Calculated properties

Ag3In (Cm) by LAK (remark: doubtful: it includes the strain energy of another functional's geometry) => formation energy 0.12 eV per atom
Ge3STe2 (I4/mmm) by DFT-PBEsol => volume 23.6 Å³ per atom
Re2Pt2SnSb (R3m) by SCAN => calculated band gap 0.00 eV
Fe12Co9Ga2B6 (Fm-3m) by DFT-PBE => volume 10.1 Å³ per atom
ordered Sc0.75Al0.25N (Cmmm), +1% uniaxial strain along [001] by CHGNet 0.3.0 (machine-learned potential) (remark: without LO-TO splitting) => highest zone-center phonon 623 cm⁻¹
CuAlGeSe4 (I-4), -2% biaxial strain in the (100) plane by DFT-PBEsol => volume 22.2 Å³ per atom
BaAgCrF6 (P-31c) by PBE+U => volume 17.7 Å³ per atom
Li2GeMoO6 (R-3), at 4 GPa by rSCAN => hole mass (harmonic mean over directions) 1.893 m_e
KLaZr2O6 (Pmm2) by DFT-r2SCAN (remark: doubtful) => hole mass (harmonic mean over directions) 2.081 m_e
Ti2NbN3 (C2/m), C2/m order with 50% unlike pairs by rev-vdW-DF2 => density of states within about 0.4 eV of the Fermi level 0.419 states/eV per atom
ZrO2 (Pca21), -0.5% biaxial strain in the (001) plane by PBE0@PBE => calculated band gap 6.64 eV; vs observed: ZrO2 (phase not stated): band gap 5.8 eV (gate oxide)
InTe, two-dimensional crystal, +1% biaxial strain in its plane by GLLB-SC => electron effective mass 0.16 electron masses
ordered Ga0.5Al0.5Sb (P-4m2) by DFT-PBE => lowest optical phonon at the zone centre (negative if imaginary) 59.09 cm⁻¹
hcp Y by DFT-r2SCAN => density of states within about 0.2 eV of the Fermi level 1.826 states/eV per atom, mean Fermi velocity 3.003 10⁵ m/s
MgSn5O6 (P4mm) by PBE+D3(BJ) => lattice constant a 3.864 Å, lattice constant c 13.94 Å, density 5.698 g/cm³, mean distance to the nearest neighbour 2.177 Å, shortest distance from Sn to its first shell of neighbours 2.227 Å, longest distance from Sn to its first shell of neighbours 2.268 Å
alpha-Ge3N4 by SevenNet-0 (machine-learned potential) => volume 12.8 Å³ per atom
Sn3ZnO4 (Pmm2), +3% biaxial strain in the (001) plane by PBE+D3(BJ) => energy relative to the unstrained cell 13.29 meV/atom, mean in-plane stress, positive in tension 4.115 GPa
cubic SrTiO3 (Pm-3m), -1.5% biaxial strain in the (001) plane by DFT-PBE => density 5.080 g/cm³, mean distance to the nearest neighbour 2.112 Å, shortest distance from Ti to its first shell of neighbours 1.941 Å, longest distance from Ti to its first shell of neighbours 1.990 Å, strain normal to the (001) plane 0.983 %; vs observed: unstrained SrTiO3 (Pm-3m): density 5.12 g/cm³ (293 K)
H (P63/mmc) by rev-vdW-DF2 (remark: doubtful) => lattice constant a 3.361 Å, lattice constant c 5.069 Å
Ba2FeNbO6 (Amm2), +1.6% biaxial strain in the (001) plane, other dimensions held by DFT-PBE (remark: doubtful) => energy relative to the unstrained cell 5.041 meV/atom
Ti2Ag (I4/mmm), +2% biaxial strain in the (001) plane, other dimensions held by DFT-PBE => density of states within about 0.2 eV of the Fermi level 0.657 states/eV per atom, mean Fermi velocity 3.464 10⁵ m/s
SiO2 (C2) by WC => formation energy -2.74 eV per atom; vs observed: SiO2 (cristobalite): formation enthalpy -909.5 kJ/mol (298 K)
Co3NiSi8 (Cmmm), -1% biaxial strain in the (010) plane by DFT-PBE => density of states within about 0.4 eV of the Fermi level 0.266 states/eV per atom, energy relative to the unstrained cell 1.555 meV/atom, mean in-plane stress, positive in tension -2.035 GPa
TaWS2Se2 (P3m1), +3% biaxial strain in the (0001) plane, other dimensions held by PBE+D3(BJ) => density of states within about 0.2 eV of the Fermi level 0.436 states/eV per atom, energy relative to the unstrained cell 25.15 meV/atom, mean in-plane stress, positive in tension 6.743 GPa